Calculated properties

With r²SCAN shifted to the HSE06 gap, we obtain for Ta4Ir5Sb5 in I-4 a zero-frequency electronic refractive index of 3.83, an electronic dielectric constant of 14.7, a n(589 nm) of 4.66, a Δn(λ → ∞) of 0.017, a birefringence (λ = 589 nm) of 0.014 and an optical absorption edge at 1 μm⁻¹ (direct transitions only) of 2.17 eV.

Calculations on orthorhombic SrCaZnAsP in Cmc21 with r²SCAN yield a shear elastic modulus of 35.1 GPa, an E-modulus of 86.2 GPa, a Poisson's ratio (μ) of 0.23, a crystal density of 4.13 g/cm³, a bulk modulus B of 50.6 GPa and a universal anisotropy factor A_U of 0.44.

With r²SCAN, we obtain for Zn3SnS2F6 in P-3m1 a Zn 3d orbital occupancy per atom of 10, a normalized first moment of the occupied Zn 3d projected density of states about the VBM of -4.72 eV, a Sn 5s orbital occupancy per atom of 0.5, a normalized first moment of the occupied Sn 5s projected density of states about the VBM of -7.44 eV, a Sn 5p orbital occupancy per atom of 0.7 and a normalized first moment of the occupied Sn 5p projected density of states about the VBM of -4.88 eV.

Calculations on orthorhombic Mg6Ni5Cu in Cmmm with r²SCAN yield an average volume per atom of 14 Å³ per atom.

With r²SCAN+rVV10, we obtain for triclinic C12H10ClIN2 in P-1 an average Bader charge of C of 0.14 e, an average Bader charge of H of 0.11 e, an average Bader charge of N of -0.90 e, an average Bader charge of I of -0.72 e and an average Bader charge of Cl of -0.24 e.

With HSE06, we obtain for monoclinic SrSe2F10 in C2/c a calculated E_g^dir of 6.54 eV and a calculated band-gap energy (incl. SOC) of 6.40 eV.

Calculations on hexagonal LaNiSi in P-6m2 with r²SCAN yield a nearest-neighbour Ni–Si distance of 2.33 Å and a nearest-neighbour La–Ni distance of 3.20 Å.

Calculations on Ca2Rh3IrAs4 in P-4m2 with r²SCAN yield an average volume per atom of 18 Å³ per atom.